{"compound": "HfSi", "space_group": "Fm-3m", "method": "HSE06", "remark": "doubtful: it includes the strain energy of another functional's geometry", "heat of formation [eV/atom]": -0.62, "experimental value": "HfSi (Pnma): formation enthalpy = -34 kcal/mol (298 K, listed as formation energy)"}
{"compound": "ReV2S3Se3", "space_group": "Cm", "system": "at the lattice parameters of Mo2ReS3Se3", "method": "r2SCAN+D3(BJ)", "mean nearest-neighbor separation [Å]": 2.391, "mean distance between the vanadium site and the 6 closest atoms [Å]": 2.405}
{"compound": "AuSe2Br6", "space_group": "P-1", "system": "at 4 GPa", "method": "MS-B86bl", "near-Fermi-level density of states (DOS, window half-width ≈ 0.2 eV) [states/eV per atom]": 0.301}
{"compound": "Ni3Mn2", "space_group": "R-3m", "system": "(10-10)-plane biaxial strain: -2.4%", "method": "PBEsol", "c [Å]": 29.32, "ρ [g/cc]": 9.465, "mean nearest-neighbor separation [Å]": 2.369, "smallest first-neighbour distance of manganese [Å]": 2.351, "longest center-to-vertex distance in the Mn coordination polyhedron [Å]": 2.463, "lattice strain perpendicular to the (10-10) planes [%]": 2.032}
{"compound": "Cu3TeS3F", "space_group": "R3m", "method": "r2SCAN", "mean atomic volume [Å^3/atom]": 18.5}
{"compound": "Ga3Co7", "space_group": "C2/m", "method": "LDA", "net magnetic moment μ [μ_B/atom]": 0.69}
{"compound": "CaS2C2O6Br6", "space_group": "R-3", "method": "PBEsol+D3(BJ)", "remark": "doubtful", "directional harmonic mean hole mass ⟨1/m_h*⟩⁻¹ [mₑ]": 1.857}
{"compound": "PtCoSi2", "space_group": "Pmc2_1", "method": "PBEsol", "mean atomic volume [Å^3/atom]": 13.1}